Calculations on Mg2 Rb2 Te3 in Pnma (temperature: 300) with r2SCAN+rVV10 yield a lattice thermal conductivity along the most conductive direction at 300 K (BTE, r2SCAN) of 0.57 W/m-K, an isotope-pure κph at T = 300 K, averaged over directions (BTE, r2SCAN) of 0.49 W/m-K, a 4ph scattering rate Γ_4ph normalised by the total rate for heat-carrying modes at 300 K (BTE with r2SCAN force constants) of 11.3 %, a mean free path above which phonons carry half of the heat at 300 K (Boltzmann transport, r²SCAN) of 8.8 nm, a BTE-calculated LTC along the a axis at 300 K using r2SCAN of 0.48 W/m-K and a b-axis κl at T = 300 K obtained by solving the BTE with the r²SCAN functional of 0.40 W/m-K. With r²SCAN, we obtain for SrCaLaBiO6 in P21 (temperature: 300) a lattice thermal conductivity along the most conductive direction at 300 K (BTE, r2SCAN) of 2.06 W/m-K, an isotope-pure κph at T = 300 K, averaged over directions (BTE, r2SCAN) of 2.00 W/m-K, a 4ph scattering rate Γ_4ph normalised by the total rate for heat-carrying modes at 300 K (BTE with r2SCAN force constants) of 16.2 %, a mean free path above which phonons carry half of the heat at 300 K (Boltzmann transport, r²SCAN) of 36.2 nm, a BTE-calculated LTC along the a axis at 300 K using r2SCAN of 1.98 W/m-K and a b-axis κl at T = 300 K obtained by solving the BTE with the r²SCAN functional of 1.96 W/m-K. With r²SCAN, we obtain for β-yttrium trifluoride a lattice thermal conductivity along the most conductive direction at 300 K (BTE, r2SCAN) of 4.99 W/m-K. With r²SCAN, we obtain for S1 Se4 Zn5 in I-4 (temperature: 300) a lattice thermal conductivity along the most conductive direction at 300 K (BTE, r2SCAN) of 15.87 W/m-K, an isotope-pure κph at T = 300 K, averaged over directions (BTE, r2SCAN) of 16.23 W/m-K, a 4ph scattering rate Γ_4ph normalised by the total rate for heat-carrying modes at 300 K (BTE with r2SCAN force constants) of 13.1 %, a mean free path above which phonons carry half of the heat at 300 K (Boltzmann transport, r²SCAN) of 254.4 nm, a BTE-calculated LTC along the a axis at 300 K using r2SCAN of 15.87 W/m-K and a b-axis κl at T = 300 K obtained by solving the BTE with the r²SCAN functional of 15.87 W/m-K. With r2SCAN+rVV10, we obtain for Cu3 Se2 Ta1 Te2 in Cmm2 a lattice thermal conductivity along the most conductive direction at 300 K (BTE, r2SCAN) of 5.03 W/m-K. Calculations on Ag1 In1 Mg2 S4 in Pmn2_1 (temperature: 300) with r²SCAN yield a lattice thermal conductivity along the most conductive direction at 300 K (BTE, r2SCAN) of 2.87 W/m-K, an isotope-pure κph at T = 300 K, averaged over directions (BTE, r2SCAN) of 2.48 W/m-K, a 4ph scattering rate Γ_4ph normalised by the total rate for heat-carrying modes at 300 K (BTE with r2SCAN force constants) of 21.1 %, a mean free path above which phonons carry half of the heat at 300 K (Boltzmann transport, r²SCAN) of 77.8 nm, a BTE-calculated LTC along the a axis at 300 K using r2SCAN of 2.87 W/m-K and a b-axis κl at T = 300 K obtained by solving the BTE with the r²SCAN functional of 2.04 W/m-K. Calculations on Bi4 Cd1 Se7 in P2_1/m (temperature: 300) with r2SCAN+rVV10 yield a lattice thermal conductivity along the most conductive direction at 300 K (BTE, r2SCAN) of 0.86 W/m-K, an isotope-pure κph at T = 300 K, averaged over directions (BTE, r2SCAN) of 0.57 W/m-K, a 4ph scattering rate Γ_4ph normalised by the total rate for heat-carrying modes at 300 K (BTE with r2SCAN force constants) of 15.4 %, a mean free path above which phonons carry half of the heat at 300 K (Boltzmann transport, r²SCAN) of 3.8 nm, a BTE-calculated LTC along the a axis at 300 K using r2SCAN of 0.34 W/m-K and a b-axis κl at T = 300 K obtained by solving the BTE with the r²SCAN functional of 0.86 W/m-K. With r2SCAN+rVV10, we obtain for Cd4 S1 Se3 in Pmn2_1 a lattice thermal conductivity along the most conductive direction at 300 K (BTE, r2SCAN) of 4.90 W/m-K. With r²SCAN, we obtain for Hg1 Se3 Zn2 in Cc a lattice thermal conductivity along the most conductive direction at 300 K (BTE, r2SCAN) of 1.76 W/m-K. With r2SCAN+rVV10, we obtain for HgCd3S4 in P-43m a lattice thermal conductivity along the most conductive direction at 300 K (BTE, r2SCAN) of 2.01 W/m-K. With r2SCAN+rVV10, we obtain for Ca2 Se3 Zn1 in Cc a lattice thermal conductivity along the most conductive direction at 300 K (BTE, r2SCAN) of 2.13 W/m-K. With r²SCAN, we obtain for K3PS4 (potassium tetrathiophosphate) in Pnma a lattice thermal conductivity along the most conductive direction at 300 K (BTE, r2SCAN) of 0.60 W/m-K. With r²SCAN, we obtain for monazite-type calcium selenate a lattice thermal conductivity along the most conductive direction at 300 K (BTE, r2SCAN) of 1.74 W/m-K. With r²SCAN, we obtain for Ca2NCl in R-3m a lattice thermal conductivity along the most conductive direction at 300 K (BTE, r2SCAN) of 9.01 W/m-K. With r2SCAN+rVV10, we obtain for AgGaTe2 (silver gallium telluride) in I-42d a lattice thermal conductivity along the most conductive direction at 300 K (BTE, r2SCAN) of 1.59 W/m-K and a κL enhancement of the isotopically pure crystal over natural abundance at 300 K in r2SCAN with van der Waals interactions of 0.57 %. Calculations on F1 Mo1 O4 Tb1 in P2_1/c with r²SCAN yield a lattice thermal conductivity along the most conductive direction at 300 K (BTE, r2SCAN) of 2.88 W/m-K.